Calculations on a neutral O vacancy (next to 1 Bi, 1 In and 1 Ru) in RuIn2BiO8 (Cmmm) (24-atom cell) with r²SCAN+D3(BJ) (remark: doubtful: the cells may be in different spin or electronic states, so their differences needn't come from the stated change) yield a net spin moment of the cell of 4.049 μB and a largest spin moment on one atom of 1.568 μB.